We ran GW (G0W0@HSE06) on SnSr4Te5 in I4/mmm and found that its calculated minimum direct band gap is 1.465 eV.

When BiAuSr2O6 in C2/m is calculated with DD-PBE0+SOC, the calculated minimum direct band gap is 3.393 eV.

When PbLi2GeS4 in I-42m (+2.4% uniaxial strain along [001]) is calculated with HSE06, the calculated minimum direct band gap is 3.044 eV.

We ran HSE06 on Al4Ga3P7 in I-4m2 (on the lattice of Ga3Al4As7) and found that its calculated minimum direct band gap is 2.353 eV.